Calculations on rhombohedral B₃BiO₃S₃ [R3] (temperature: 300, carriers: electrons, doping: 19) with strained cells' stresses (r2SCAN+rVV10) yield a longitudinal modulus M passed to AMSET of 40 GPa.